## MgS₂ (space group Pa3̄, No. 205)
HSE06 results
magnetic moment per atom: 0.00 μ_B/atom

## MnCa₃N₃ (space group C2/m, No. 12)
r²SCAN results
magnetic moment per atom: 0.00 μ_B/atom